Calculated properties

## Ba2CuPdF2 [R3m]
PBEsol results
minimum eigenvalue of the electron-phonon resistivity tensor ρ<sub>e</sub>-ph at 300 K: 13.11 micro-ohm cm
ratio of the resistivity along the least conductive direction to that along the most conductive: 21.71
square-wire resistivity ρ (w = 8 nm, T = 300 K): 25.6 micro-ohm cm

## 1T-CoTe<sub>2</sub>
r²SCAN results
minimum eigenvalue of the electron-phonon resistivity tensor ρ<sub>e</sub>-ph at 300 K: 21.40 micro-ohm cm
ratio of the resistivity along the least conductive direction to that along the most conductive: 2.42
Ziman resistivity ρ<sub>e</sub>-ph at T = 77 K (r²SCAN): 4.87 micro-ohm cm
temperature coefficient of the phonon-limited resistivity at 300 K in r2SCAN: 0.35 % per K
τ<sub>Drude</sub> (300 K, r2SCAN): 9.4 fs
intraband plasma energy at the r2SCAN level: 4.43 eV

## Th2AgSi3 [P-6m2]
PBEsol results
minimum eigenvalue of the electron-phonon resistivity tensor ρ<sub>e</sub>-ph at 300 K: 11.37 micro-ohm cm
ratio of the resistivity along the least conductive direction to that along the most conductive: 5.25
Ziman resistivity ρ<sub>e</sub>-ph at T = 77 K: 1.99 micro-ohm cm
phonon-limited TCR at 300 K: 0.39 % per K
Drude scattering time τ at 300 K: 19.0 fs
Drude plasma frequency ω<sub>p</sub> from PBEsol: 4.07 eV

## YCuSi [P-6m2]
PBEsol results
minimum eigenvalue of the electron-phonon resistivity tensor ρ<sub>e</sub>-ph at 300 K: 22.90 micro-ohm cm
ratio of the resistivity along the least conductive direction to that along the most conductive: 1.58
Ziman resistivity ρ<sub>e</sub>-ph at T = 77 K: 4.89 micro-ohm cm
phonon-limited TCR at 300 K: 0.36 % per K
Drude scattering time τ at 300 K: 6.9 fs
Drude plasma frequency ω<sub>p</sub> from PBEsol: 4.83 eV

## HfNi<sub>2</sub>Si<sub>2</sub> [I4/mmm]
PBEsol results
minimum eigenvalue of the electron-phonon resistivity tensor ρ<sub>e</sub>-ph at 300 K: 8.41 micro-ohm cm
ratio of the resistivity along the least conductive direction to that along the most conductive: 1.80
square-wire resistivity ρ (w = 8 nm, T = 300 K): 16.4 micro-ohm cm

## CNPa<sub>2</sub> [P4/mmm]
PBEsol results
minimum eigenvalue of the electron-phonon resistivity tensor ρ<sub>e</sub>-ph at 300 K: 10.04 micro-ohm cm
ratio of the resistivity along the least conductive direction to that along the most conductive: 1.18
Ziman resistivity ρ<sub>e</sub>-ph at T = 77 K: 0.97 micro-ohm cm
phonon-limited TCR at 300 K: 0.43 % per K
Drude scattering time τ at 300 K: 16.6 fs
Drude plasma frequency ω<sub>p</sub> from PBEsol: 5.29 eV

## Al<sub>2</sub>C<sub>3</sub>Ti<sub>5</sub> [R-3m]
r²SCAN results
minimum eigenvalue of the electron-phonon resistivity tensor ρ<sub>e</sub>-ph at 300 K: 11.27 micro-ohm cm
ratio of the resistivity along the least conductive direction to that along the most conductive: 6.99
Ziman resistivity ρ<sub>e</sub>-ph at T = 77 K (r²SCAN): 0.96 micro-ohm cm
temperature coefficient of the phonon-limited resistivity at 300 K in r2SCAN: 0.452 % per K
τ<sub>Drude</sub> (300 K, r2SCAN): 26.0 fs
intraband plasma energy at the r2SCAN level: 3.45 eV

## N<sub>3</sub>SSc<sub>4</sub> [R-3m]
PBEsol results
minimum eigenvalue of the electron-phonon resistivity tensor ρ<sub>e</sub>-ph at 300 K: 11.96 micro-ohm cm
ratio of the resistivity along the least conductive direction to that along the most conductive: 9.54
Ziman resistivity ρ<sub>e</sub>-ph at T = 77 K: 0.59 micro-ohm cm
phonon-limited TCR at 300 K: 0.50 % per K
Drude scattering time τ at 300 K: 24.4 fs
Drude plasma frequency ω<sub>p</sub> from PBEsol: 3.43 eV

## CrB-type SiZr
r²SCAN results
minimum eigenvalue of the electron-phonon resistivity tensor ρ<sub>e</sub>-ph at 300 K: 11.42 micro-ohm cm
ratio of the resistivity along the least conductive direction to that along the most conductive: 1.31
Ziman resistivity ρ<sub>e</sub>-ph at T = 77 K (r²SCAN): 1.29 micro-ohm cm
temperature coefficient of the phonon-limited resistivity at 300 K in r2SCAN: 0.403 % per K
τ<sub>Drude</sub> (300 K, r2SCAN): 27.1 fs
intraband plasma energy at the r2SCAN level: 3.67 eV

## Cu<sub>2</sub>LiP<sub>2</sub> [I4/mmm]
PBEsol results
minimum eigenvalue of the electron-phonon resistivity tensor ρ<sub>e</sub>-ph at 300 K: 8.35 micro-ohm cm
ratio of the resistivity along the least conductive direction to that along the most conductive: 1.30
Ziman resistivity ρ<sub>e</sub>-ph at T = 77 K: 1.37 micro-ohm cm
phonon-limited TCR at 300 K: 0.38 % per K
Drude scattering time τ at 300 K: 20.9 fs
Drude plasma frequency ω<sub>p</sub> from PBEsol: 4.87 eV

## Ti2W4Tc [I4/mmm]
r²SCAN results
minimum eigenvalue of the electron-phonon resistivity tensor ρ<sub>e</sub>-ph at 300 K: 7.94 micro-ohm cm
ratio of the resistivity along the least conductive direction to that along the most conductive: 2.41
Ziman resistivity ρ<sub>e</sub>-ph at T = 77 K (r²SCAN): 1.23 micro-ohm cm
temperature coefficient of the phonon-limited resistivity at 300 K in r2SCAN: 0.38 % per K
τ<sub>Drude</sub> (300 K, r2SCAN): 15.9 fs
intraband plasma energy at the r2SCAN level: 5.59 eV

## NaCl-type InSe
PBEsol results
minimum eigenvalue of the electron-phonon resistivity tensor ρ<sub>e</sub>-ph at 300 K: 36.22 micro-ohm cm
ratio of the resistivity along the least conductive direction to that along the most conductive: 1.00
Ziman resistivity ρ<sub>e</sub>-ph at T = 77 K: 7.90 micro-ohm cm
phonon-limited TCR at 300 K: 0.34 % per K
Drude scattering time τ at 300 K: 2.9 fs
Drude plasma frequency ω<sub>p</sub> from PBEsol: 6.79 eV

## CoSi [P-62m]
PBEsol results
minimum eigenvalue of the electron-phonon resistivity tensor ρ<sub>e</sub>-ph at 300 K: 2.34 micro-ohm cm
ratio of the resistivity along the least conductive direction to that along the most conductive: 27.12
Ziman resistivity ρ<sub>e</sub>-ph at T = 77 K: 0.75 micro-ohm cm
phonon-limited TCR at 300 K: 0.39 % per K
Drude scattering time τ at 300 K: 27.3 fs
Drude plasma frequency ω<sub>p</sub> from PBEsol: 5.24 eV

## H<sub>4</sub>InY<sub>3</sub> [P4/mmm]
r²SCAN results
minimum eigenvalue of the electron-phonon resistivity tensor ρ<sub>e</sub>-ph at 300 K: 21.03 micro-ohm cm
ratio of the resistivity along the least conductive direction to that along the most conductive: 1.16
Ziman resistivity ρ<sub>e</sub>-ph at T = 77 K (r²SCAN): 3.65 micro-ohm cm
temperature coefficient of the phonon-limited resistivity at 300 K in r2SCAN: 0.384 % per K
τ<sub>Drude</sub> (300 K, r2SCAN): 14.5 fs
intraband plasma energy at the r2SCAN level: 3.91 eV

## PdScZn [Cmcm]
r²SCAN results
minimum eigenvalue of the electron-phonon resistivity tensor ρ<sub>e</sub>-ph at 300 K: 12.06 micro-ohm cm
ratio of the resistivity along the least conductive direction to that along the most conductive: 1.89
Ziman resistivity ρ<sub>e</sub>-ph at T = 77 K (r²SCAN): 2.91 micro-ohm cm
temperature coefficient of the phonon-limited resistivity at 300 K in r2SCAN: 0.358 % per K
τ<sub>Drude</sub> (300 K, r2SCAN): 11.8 fs
intraband plasma energy at the r2SCAN level: 4.86 eV

## LuSSi [P4/nmm]
PBEsol results
minimum eigenvalue of the electron-phonon resistivity tensor ρ<sub>e</sub>-ph at 300 K: 12.16 micro-ohm cm
ratio of the resistivity along the least conductive direction to that along the most conductive: 22.09
Ziman resistivity ρ<sub>e</sub>-ph at T = 77 K: 1.73 micro-ohm cm
phonon-limited TCR at 300 K: 0.39 % per K
Drude scattering time τ at 300 K: 9.5 fs
Drude plasma frequency ω<sub>p</sub> from PBEsol: 5.36 eV

## GeNbZr [I4/mmm]
r²SCAN results
minimum eigenvalue of the electron-phonon resistivity tensor ρ<sub>e</sub>-ph at 300 K: 15.32 micro-ohm cm
ratio of the resistivity along the least conductive direction to that along the most conductive: 1.82
Ziman resistivity ρ<sub>e</sub>-ph at T = 77 K (r²SCAN): 2.33 micro-ohm cm
temperature coefficient of the phonon-limited resistivity at 300 K in r2SCAN: 0.37 % per K
τ<sub>Drude</sub> (300 K, r2SCAN): 13.5 fs
intraband plasma energy at the r2SCAN level: 4.49 eV

## ZrAs [Fm-3m]
PBEsol results
minimum eigenvalue of the electron-phonon resistivity tensor ρ<sub>e</sub>-ph at 300 K: 34.56 micro-ohm cm
ratio of the resistivity along the least conductive direction to that along the most conductive: 1.00
Ziman resistivity ρ<sub>e</sub>-ph at T = 77 K: 6.61 micro-ohm cm
phonon-limited TCR at 300 K: 0.35 % per K
Drude scattering time τ at 300 K: 3.9 fs
Drude plasma frequency ω<sub>p</sub> from PBEsol: 6.06 eV

## CuGeMg [P4/nmm]
PBEsol results
minimum eigenvalue of the electron-phonon resistivity tensor ρ<sub>e</sub>-ph at 300 K: 7.39 micro-ohm cm
ratio of the resistivity along the least conductive direction to that along the most conductive: 1.67
Ziman resistivity ρ<sub>e</sub>-ph at T = 77 K: 1.33 micro-ohm cm
phonon-limited TCR at 300 K: 0.36 % per K
Drude scattering time τ at 300 K: 15.7 fs
Drude plasma frequency ω<sub>p</sub> from PBEsol: 6.04 eV

## Al<sub>3</sub>Li<sub>2</sub>Sn [P4/mmm]
r²SCAN results
minimum eigenvalue of the electron-phonon resistivity tensor ρ<sub>e</sub>-ph at 300 K: 6.88 micro-ohm cm
ratio of the resistivity along the least conductive direction to that along the most conductive: 4.70
Ziman resistivity ρ<sub>e</sub>-ph at T = 77 K (r²SCAN): 1.33 micro-ohm cm
temperature coefficient of the phonon-limited resistivity at 300 K in r2SCAN: 0.372 % per K
τ<sub>Drude</sub> (300 K, r2SCAN): 8.1 fs
intraband plasma energy at the r2SCAN level: 8.05 eV

## CrB-type SiY
PBEsol results
minimum eigenvalue of the electron-phonon resistivity tensor ρ<sub>e</sub>-ph at 300 K: 11.27 micro-ohm cm
ratio of the resistivity along the least conductive direction to that along the most conductive: 5.97
Ziman resistivity ρ<sub>e</sub>-ph at T = 77 K: 2.60 micro-ohm cm
phonon-limited TCR at 300 K: 0.39 % per K
Drude scattering time τ at 300 K: 15.5 fs
Drude plasma frequency ω<sub>p</sub> from PBEsol: 3.72 eV

## AlB<sub>2</sub>Ti<sub>2</sub> [P-6m2]
PBEsol results
minimum eigenvalue of the electron-phonon resistivity tensor ρ<sub>e</sub>-ph at 300 K: 11.38 micro-ohm cm
ratio of the resistivity along the least conductive direction to that along the most conductive: 2.80
square-wire resistivity ρ (w = 8 nm, T = 300 K): 22.2 micro-ohm cm

## zeta-phase C<sub>3</sub>Ta<sub>4</sub>
PBEsol results
minimum eigenvalue of the electron-phonon resistivity tensor ρ<sub>e</sub>-ph at 300 K: 18.37 micro-ohm cm
ratio of the resistivity along the least conductive direction to that along the most conductive: 1.84
Ziman resistivity ρ<sub>e</sub>-ph at T = 77 K: 2.66 micro-ohm cm
phonon-limited TCR at 300 K: 0.42 % per K
Drude scattering time τ at 300 K: 15.7 fs
Drude plasma frequency ω<sub>p</sub> from PBEsol: 3.79 eV

## GeSbZr [P4/nmm]
PBEsol results
minimum eigenvalue of the electron-phonon resistivity tensor ρ<sub>e</sub>-ph at 300 K: 14.49 micro-ohm cm
ratio of the resistivity along the least conductive direction to that along the most conductive: 4.33
Ziman resistivity ρ<sub>e</sub>-ph at T = 77 K: 2.79 micro-ohm cm
phonon-limited TCR at 300 K: 0.37 % per K
Drude scattering time τ at 300 K: 13.1 fs
Drude plasma frequency ω<sub>p</sub> from PBEsol: 4.39 eV